Calculated properties

r2SCAN gives BaMgAgGe2 (barium magnesium silver germanide) (I-4m2, No. 119) a Ge quadrupolar coupling magnitude of 37.2 MHz and a highest nuclear quadrupole resonance frequency of germanium of 5.88 MHz.

r²SCAN+rVV10 predicts that CsBaAcCl6 (cesium barium actinium chloride) (P-31c, No. 163) has an average volume per atom of 40 Å3/atom.

r2SCAN predicts that LaRhIn2 (Cmcm) has a stiffness matrix element C44 of 44.4 GPa, a stiffness matrix element C55 of 61.4 GPa and a stiffness matrix element C66 of 13.7 GPa.

r2SCAN gives the Ca-Au-Zn compound CaAu8Zn2 (C2/m, No. 12) a mean Bader charge on calcium atoms of 1.41 e, a mean Bader charge on gold atoms of -0.34 e and a mean Bader charge on zinc atoms of 0.67 e.